Simulation summary

We ran r2SCAN meta-GGA on monoclinic Sr2LaGaV2O9(110) surface (C2, monoclinic) and found that its surface energy is 1.1 J/m².
When orthorhombic Hf3CoIr2Bi3(031) surface (Imm2, orthorhombic) (without spin polarization) is calculated with r2SCAN meta-GGA (remark: may be polar), the surface energy is 1.6 J/m².
We ran r2SCAN meta-GGA on the (107) surface of Be18Si5C14 (P-4m2) (remark: may be polar) and found that its surface energy is 2.4 J/m².
We ran r2SCAN meta-GGA on cubic MnFeSi2(110) surface (Fm-3m, cubic) and found that its surface energy is 1.4 J/m².
When monoclinic Mg6Pt5H7(001) surface (C2/m, monoclinic) is calculated with r2SCAN meta-GGA, the surface energy is 0.8 J/m².
When the (211) surface of Ga2Te5 (P4/mcc) is calculated with r2SCAN+rVV10, the surface energy is 0.2 J/m².
When rhombohedral SrNiAl4Si2(0001) surface (R-3m, rhombohedral) (without spin polarization) is calculated with r2SCAN meta-GGA, the surface energy is 1.1 J/m².
We ran r2SCAN+rVV10 on orthorhombic ordered Cs2BeSn0.5Ge0.5Te4(001) surface (F222, orthorhombic) and found that its surface energy is 0.1 J/m².